compound; system; method; remark; Rh 3d5/2 core-level binding energy (CLBE, Fermi-level reference, aligned to one measured peak) [eV]; binding energy offset of the rhodium 3d5/2 photoemission peak from the substrate's own peak [eV]
pristine Rh(111); "surface Rh atom (bonded to 9 Rh, and to S of the adsorbate; 0.1 Å above the adsorbate-free surface's top heavy atom; one of 2 alike) beside intact adsorbed SF4, adsorbate coverage of 1.01 per nm²"; PBEsol ΔSCF on r2SCAN+rVV10 geometries; its lab check passed, but had no case like this; 306.92; -0.30